Simulation summary

amorphous SiO₂ with 4.1 OH per 100 Å² of surface, reaction CHO2* + H2O → HCOOH + OH* at a full inhibitor layer of HCOOH (bound by HCOOH + OH* → CHO2* + H2O; 4.1 per nm²), lateral cell area: 1.45 nm²; optB88-vdW//r2SCAN+rVV10 (remark: r2SCAN+rVV10 missed its lab check on layers' densities and losses; one patch of a glass that a learned potential made; the reference surface relaxed to a lower form; the slab has a lower form); Ea from the adsorbed state: 0.39 eV; transition-state level, with the zero of energy at the separated reactants: -0.19 eV; reaction energy from the separated reactants to the adsorbed products: -0.77 eV; reaction energy including product desorption, relative to the separated reactants: -0.20 eV; E_des of the gaseous product: 0.56 eV
Si(100)-(2×1), with one Cl on each dimer atom, etch step (*Si)SiCl3 + HCl(g) → *SiH + SiCl4(g) (HCl breaking the last Si-Si back bond; once the site has reacted with 2 HCl), 1.18 nm² cell; ωB97M-V//r2SCAN+rVV10 (remark: r2SCAN+rVV10 missed its lab check on barriers; a higher saddle may lie on the way; a lower path may exist; includes the strain of a crowded layer; other bonds change too); intrinsic activation energy (relative to the adsorbed reactant): 1.95 eV; relative energy of the transition state, with the separated reactants as zero: 1.78 eV; Ea,rev (from the adsorbed products): 3.64 eV; largest cumulative energy rise from any state to a later one on the reaction and desorption pathway: 1.95 eV